compound, symmetry, system, theory, remark, surface energy σ [J/m²]
Ti2Sb, I4/mmm, "(001) surface, 7.4 Å film", PET-OMat-S (machine-learned potential), -, 0.81
Cd2HgSTe2, Imm2, "(010) surface, 8.9 Å film", SCAN, doubtful: it includes the strain energy of another functional's geometry, 0.22